* rhombohedral La<sub>5</sub>SeP<sub>4</sub> (R-3m, No. 166): PET-MAD-S 1.6 (machine-learned potential) formation energy -2.0 eV/atom
* orthorhombic Ca<sub>3</sub>GeO (Imma, No. 74), uniaxially strained by +2% along [100]: DFT (r2SCAN) energy relative to the unstrained cell 3.181 meV/atom, uniaxial stress, positive in tension 2.414 GPa
* orthorhombic Cd<sub>6</sub>S<sub>5</sub>Se (C222, No. 21): PET-OMat-S (machine-learned potential) formation energy -0.6 eV/atom
* monoclinic LiMn<sub>3</sub>O<sub>6</sub> (C2/m, No. 12): DFT (PBEsol) formation energy -1.8 eV/atom